According to optB88-vdW//rev-vdW-DF2, the reaction RhCl3* → RhCl2* + Cl* on Si-terminated MnP-type RhSi(011) (axes b < a < c) precovered with 3.8 N(CH3)2 per nm² (A = 1.58 nm²) (remark: the same calculation in rev-vdW-DF2 missed its lab check on clean surfaces' barriers; the layer rearranges into a higher form than its reference, and a lower one may exist) has an energy of the transition state relative to the gas-phase reactant of -4.32 eV and an energy of the transition state less that on the clean surface, both relative to the gas of 0.13 eV. According to r2SCAN on HSE06 geometries, the Co_In defect in c-indium oxide (spin-2 defect with charge 0, at the indium site surrounded by 6 oxygen atoms at an average of 2.18 Å, symmetry close to S₆) has a net spin on all the Co atoms of 3.10 electrons, a net spin on all the In atoms of 0.03 electrons and a net spin on all the O atoms of 0.87 electrons. At the PBEsol + Boltzmann transport with a constant relaxation time level, Ta₅Ge₃B (space group P6₃/mcm) (DFT-r2SCAN optimised crystal structure) (remark: the same calculation in r2SCAN missed its lab check on Hall coefficients for a constant mean free path; a component's sign depends on the scattering that is assumed) shows an ordinary weak-field Hall coefficient at 295 K (negative if electron-like) (field along a) of -6.37 ×10⁻¹⁰ m³/C, an ordinary weak-field Hall coefficient at 295 K (negative if electron-like) (field along c) of -2.56 ×10⁻¹⁰ m³/C and an ordinary weak-field Hall coefficient at 295 K (negative if electron-like) (averaged over directions) of -5.10 ×10⁻¹⁰ m³/C. According to r2SCAN, an O atom (neighbours Zn at 1.98 Å (which has 4 O), In at 2.11 Å (4 O), In at 2.19 Å (4 O), In at 2.31 Å (6 O); 2.42 Å from the defect) at an O vacancy (charge +1; the missing O was bonded to 3 In; nearest metals In at 2.0 Å, In at 2.0 Å, In at 2.3 Å, Zn at 3.4 Å and Zn at 3.5 Å) in amorphous In-Zn oxide (In:Zn = 5:1) (remark: not checked against measurements; a learned potential made the glass; it may ionize in a larger cell; this form is never the stable one in HSE06) has an isotropic ¹⁷O hyperfine coupling of -98.0 MHz, a principal ¹⁷O hyperfine value (smallest in size) of -86.0 MHz, a principal ¹⁷O hyperfine value (middle in size) of -87.0 MHz and a principal ¹⁷O hyperfine value (largest in size) of -122 MHz. At the r2SCAN+rVV10 level, NiCp2 adsorbed on Ir(111), with a quarter layer of O in fcc hollows (2×2) (coverage 0.98 per nm², intact) (remark: partly dissociated, with a bond stretched by over 18%) shows a deformation energy of the surface of 0.38 eV, a deformation energy of the adsorbate of 4.21 eV, an interaction energy of the deformed adsorbate and surface of -6.38 eV and a nonlocal dispersion term of the adsorption energy of -1.08 eV. According to ωB97M-V//ωB97X-D3(BJ), the Ge(SiH₃)₂⁻ + SiH₃ dissociation channel of gas-phase Ge(SiH₃)₃⁻ (remark: not checked against measurements) has a dissociation energy at 0 K of 2.93 eV. At the HSE06 ΔSCF level, a Si atom (bonded to 1 O at 1.64 Å, 2 N at 1.76 to 1.82 Å and 1 Si at 2.44 Å; 1.3 Å into the amorphous SiO2 from the interface) in a stack of (001) silicon with a nitrided SiO₂ dielectric (remark: atoms' shifts narrowly missed their lab check; one small model of the interface; the frozen core made Si's shifts 12% too large in test molecules; includes this model's interface dipole) shows a core-level Si 2p binding-energy shift (relative to the mean line inside the Si) of 2.75 eV. According to HSE06 on r2SCAN geometries, an H atom (of a hydroxyl; nearest O at 0.973 and 2.27 Å; its O has Zn at 2.10 Å (which has 4 O), In at 2.25 Å (6 O), In at 2.32 Å (6 O)) at interstitial H (charge +1; as a hydroxyl; nearest metals Zn at 2.3 Å, Zn at 2.5 Å, In at 2.5 Å, In at 2.7 Å and In at 2.9 Å) in non-crystalline In–Ga–Zn oxide with [In]:[Ga]:[Zn] = 5:1:6 (remark: such values missed their lab check, which had only other elements; a learned potential made the glass) has a quadrupole coupling C_Q of ²H of 0.279 MHz and a field-gradient asymmetry η of 0.04. At the rev-vdW-DF2 on r2SCAN+rVV10 geometries level, the reaction Si-C + NH3 → Si-NH2 + H-C of one molecule with one Si-C bond in hydrogenated amorphous silicon carbonitride (SiCN:H) with 21% H (modelled as Si46N32C26H28) (at one 1.91 Å bond picked for a low product, with the attacked Si bonded to 2 N and 2 C, and the leaving C to 1 H and 3 Si at angles of 84°, 114° and 122° to the bond) (remark: not checked against measurements; the glass is a bond-switching model; this glass's gap and easiest reactions may be those of defects) shows an energy of the molecule beside the bond before it reacts (relative to the free gas and the empty glass) of 0.60 eV. At the ωB97M-V//r2SCAN+rVV10 level, HfCl₄ on the (001) face of fluorinated monoclinic HfO₂ with 7.6 bridging F/nm² (molecular adsorbate, areal density 0.95 nm⁻²) (remark: not checked against measurements; one of several forms of this termination; the surface is metastable, as it has a lower form) shows an adsorption energy (negative if bound) of -2.69 eV. According to PBEsol, wurtzite AlN with Mg on 16.7% of the cation sites and Zr on 16.7% of the cation sites ((0001) film at -3% biaxial strain, one quasi-random Al32Mg8Zr8N48 cell, single domain) (remark: the same calculation in r2SCAN+rVV10 missed its lab check) has a piezoelectric constant d33,f of a clamped film (along its normal) of 5.81 pm/V. At the PBEsol level, the Nᵢ defect in rhodium aluminide (space group Pm3̄m) (remark: not checked against measurements) shows a formation energy relative to that of N's most stable site (extreme Rh-rich limit, where a native defect costs no energy) of 0.42 eV, a formation energy relative to that of N's most stable site (extreme Al-rich limit, where a native defect costs no energy) of 2.25 eV and a formation energy relative to that of N's most stable site (chemical potentials midway between their two extremes) of 1.33 eV. According to binary-encounter-Bethe (BEB) theory on Hartree-Fock orbitals with an ωB97M-V threshold, gaseous AsH2(NHtBu) (name: (tert-butylamino)arsine) (remark: not checked against measurements) has a peak total electron-impact ionization cross section of 17.4 Å² and an electron energy at the peak of the ionization cross section of 72 eV. At the r2SCAN+rVV10 level, Ti(OiPr)4 adsorbed on amorphous InGaZnO4 with 6.9 OH per nm² (molecular adsorbate, areal density 0.43 nm⁻²) (remark: partly dissociated, with a bond stretched by over 18%; one small patch, and a learned potential made the glass; the surface is metastable, as it has a lower form; a bond of the surface opens) shows a shortest bond from adsorbate Ti to surface O of 1.88 Å, a shortest bond from adsorbate O to surface Ga of 1.86 Å, a shortest hydrogen bond (O-H···O, from the surface's H to the acceptor) of 1.75 Å, a largest change in Ti-O bond length on adsorption of 0.346 Å and a largest change in C-O bond length on adsorption of 0.033 Å. According to HSE06 ΔSCF on r2SCAN geometries, an O atom (neighbours Ga at 1.87 Å (which has 4 O), Ga at 1.89 Å (4 O), Zn at 2.10 Å (4 O); 2.52 Å from the defect) at an O vacancy holding one H (charge -1; as H on metal; the missing O was bonded to 2 Ga and 1 Zn; nearest metals Zn at 1.2 Å, Ga at 1.8 Å, Ga at 2.2 Å, Zn at 3.1 Å and Zn at 3.6 Å) in non-crystalline In–Ga–Zn oxide with [In]:[Ga]:[Zn] = 1:3:2 (remark: not checked against measurements; a learned potential made the glass; metals trap two of the electrons, and in HSE06 such forms are almost never as stable as charge +1; includes a lasting rearrangement of the glass; without the cell's charged background, about 0.2 eV higher per unit of positive charge) has a core-level O 1s binding-energy shift (relative to its element's mean in the defect-free film) of 0.20 eV. At the transition-state theory on ωB97M(2)//PBE0-D3(BJ) level, the gas-phase reaction Mo(NEtMe)5 → Mo(NHMe)(NEtMe)4 + C2H4 (remark: not checked against measurements) shows a log10 of the high-pressure rate constant in s⁻¹ (200 °C) of -17.0, a log10 of the high-pressure rate constant in s⁻¹ (300 °C) of -11.8 and a log10 of the high-pressure rate constant in s⁻¹ (400 °C) of -8.1.